Computed values

| Crystal | System | Theory | Remark | Result |
|---|---|---|---|---|
| Cu2O(100) with 5.6 bridging OH per nm² (a model of copper's native oxide) | trichloro(cyclopentadienyl)hafnium adsorbed, 1.43 nm² cell | r²SCAN+rVV10 | not checked against measurements; includes a rearrangement of the surface | ΔE_ads for the molecularly adsorbed state (negative = stable) -1.49 eV |
| gaseous Pt(CO)2(SMe2) | name: dicarbonyl(dimethyl sulfide)platinum | PBE0-D3(BJ)//ωB97X-D3(BJ) | not checked against measurements | vertical ionization energy 8.05 eV; adiabatic ionisation potential (AIP) 7.35 eV; vertical electron affinity (VEA) 0.38 eV; EA_ad 0.55 eV; anion VDE 0.72 eV |